| Crystal | Space group | Functional | Number of electrons in occupied 4s states per As atom | VBM-referenced center of mass of the occupied As 4s partial DOS [eV] | Number of electrons in occupied 4p states per As atom | VBM-referenced center of mass of the occupied As 4p partial DOS [eV] | Number of electrons in occupied 2p states per O atom | VBM-referenced center of mass of the occupied O 2p partial DOS [eV] |
|---|---|---|---|---|---|---|---|---|
| AgSnO(AsO4) | C2/c | r²SCAN | 0.5 | -10.18 | 1.2 | -6.25 | 5.0 | -3.85 |